Within PET-OMat-S (machine-learned potential), Zn2Gd [Fd-3m] (+1% uniaxial strain along [110]) is found to have an energy relative to the unstrained cell of 0.501 meV/atom and a uniaxial stress, positive in tension of 0.831 GPa.

monoclinic tantalum diarsenide [C2/m, #12] ((001) plane strained biaxially by +2%) was studied in PET-OMat-S+D3(BJ) (machine-learned potential), where its energy relative to the unstrained cell equals 12.38 meV/atom and its mean in-plane stress, positive in tension equals 5.240 GPa.

tetragonal AgCuGaInSe₄ [I4̄, #82] (ε_biax = +3% in the (100) plane, all other strains zero) was studied in PET-OMat-S (machine-learned potential), where its energy relative to the unstrained cell equals 14.64 meV/atom and its mean in-plane stress, positive in tension equals 2.860 GPa.

Within MACE-MPA-0 (machine-learned potential), Zr2MoGe2 [P4/mbm] (+3% biaxial strain in the (100) plane) is found to have an energy relative to the unstrained cell of 5.406 meV/atom and a mean in-plane stress, positive in tension of 4.166 GPa.

Within r²SCAN+rVV10, hexagonal GST225 (shear strain of +3% between the [11̄00] and [0001] directions) is found to have an energy relative to the unstrained cell of 1.854 meV/atom and a shear stress of 0.554 GPa.

TaNbAs2 [Imm2] (+1.2% biaxial strain in the (001) plane) was studied in r²SCAN, where its energy relative to the unstrained cell equals 4.942 meV/atom and its mean in-plane stress, positive in tension equals 3.872 GPa.

orthorhombic TaW₃ [Immm, #71] ((100) plane strained biaxially by -1.5%) was studied in EAM (force field), where its energy relative to the unstrained cell equals 10.43 meV/atom and its mean in-plane stress, positive in tension equals -6.854 GPa.

Within r²SCAN, Sc4C3 [I-43d] (+0.5% biaxial strain in the (001) plane) is found to have an energy relative to the unstrained cell of 0.453 meV/atom and a mean in-plane stress, positive in tension of 1.199 GPa.

Within CHGNet 0.3.0 (machine-learned potential), rhombohedral BiI₆InNa₂ [R3, #146] (ε_biax = +1% in the (0001) plane, all other strains zero) is found to have an energy relative to the unstrained cell of 0.559 meV/atom and a mean in-plane stress, positive in tension of 0.203 GPa.

trigonal Al₂B₂NP₃ [P3m1, #156] ([112̄0] axis strained uniaxially by +0.5%) was studied in PET-OMat-S (machine-learned potential), where its energy relative to the unstrained cell equals 0.193 meV/atom and its uniaxial stress, positive in tension equals 0.968 GPa.

tetragonal GePb₇Sn₈ [P4̄, #81] (ε_biax = -2.4% in the (110) plane, all other strains zero) was studied in PET-MAD-S 1.6 (machine-learned potential), where its energy relative to the unstrained cell equals 12.47 meV/atom and its mean in-plane stress, positive in tension equals -2.338 GPa.

tetragonal BiNiPd₆ [P4/mmm, #123] ([001] axis strained uniaxially by +2%) was studied in PET-OMat-S (machine-learned potential), where its energy relative to the unstrained cell equals 1.193 meV/atom and its uniaxial stress, positive in tension equals 1.199 GPa.

trigonal C₅NbSi₃Ta [P3m1, #156] ([11̄00] axis strained uniaxially by -1%) was studied in SevenNet-0 (machine-learned potential), where its energy relative to the unstrained cell equals 0.794 meV/atom and its uniaxial stress, positive in tension equals -2.123 GPa.

MoRu6 [C2/m] (-1.6% biaxial strain in the (001) plane) was studied in GFN1-xTB (tight binding), where its energy relative to the unstrained cell equals 7.160 meV/atom and its mean in-plane stress, positive in tension equals -4.962 GPa.

Within PET-MAD-S 1.6 (machine-learned potential), triclinic CdHg₂MgSe₄ [P1̄, #2] ((010) plane strained biaxially by -2.4%) is found to have an energy relative to the unstrained cell of 3.931 meV/atom and a mean in-plane stress, positive in tension of -1.006 GPa.

ferruccite (sodium fluoborate) [Cmcm, #63] (uniaxial ε_[001] = +2.4%, ε_⊥ = 0) was studied in MACE-MPA-0+D3(BJ) (machine-learned potential), where its energy relative to the unstrained cell equals 1.168 meV/atom and its uniaxial stress, positive in tension equals 1.193 GPa.

Within SOGGA11, BaGe2As2 [P42mc] (+4.5% shear strain between [001] and [100]) is found to have an energy relative to the unstrained cell of 4.986 meV/atom and a shear stress of 1.351 GPa.

orthorhombic dicalcium stannate [Pbam, #55] ((010) plane strained biaxially by +1.5%) was studied in PET-MAD-S 1.6 (machine-learned potential), where its energy relative to the unstrained cell equals 3.897 meV/atom and its mean in-plane stress, positive in tension equals 3.150 GPa.

Within PBEsol, monoclinic zirconium titanate [P2₁, #4] (shear strain of +3.38% between the [010] and [001] directions) is found to have an energy relative to the unstrained cell of 3.140 meV/atom and a shear stress of 2.899 GPa.

rhombohedral Na₂O₆SeZr [R3̄, #148] ((0001) plane strained biaxially by -2%) was studied in PET-OMat-S (machine-learned potential), where its energy relative to the unstrained cell equals 8.209 meV/atom and its mean in-plane stress, positive in tension equals -5.831 GPa.

Within rev-vdW-DF2, Ag2WBr6 [R-3] (-0.75% biaxial strain in the (0001) plane) is found to have an energy relative to the unstrained cell of 0.552 meV/atom and a mean in-plane stress, positive in tension of -0.379 GPa.

Within MEAM (force field), monoclinic Co₂Fe₃Mn₆Ni [Cm, #8] ((001) plane strained biaxially by +1.5%) is found to have an energy relative to the unstrained cell of 3.104 meV/atom and a mean in-plane stress, positive in tension of 2.697 GPa.

orthorhombic GePtZr [Pnma, #62] ((001) plane strained biaxially by +1%) was studied in PET-OMat-S (machine-learned potential), where its energy relative to the unstrained cell equals 2.984 meV/atom and its mean in-plane stress, positive in tension equals 2.680 GPa.

Within PET-OMat-S (machine-learned potential), orthorhombic Co₂Rh₃Ru₃ [Pmm2, #25] (shear strain of +3% between the [010] and [001] directions) is found to have an energy relative to the unstrained cell of 3.656 meV/atom and a shear stress of 2.932 GPa.